Computed values

Formula & Symmetry & System & Method & Remark & Result \\
\hline
Sn1 Zr2 & #194 & - & r2SCAN & doubtful & DOS within ~0.2 eV of EF 0.296 states/eV per atom \\
antifluorite potassium polonide & - & (111) surface plane, 9.6 Å slab & HSE12 & - & ionization energy 4.0 eV \\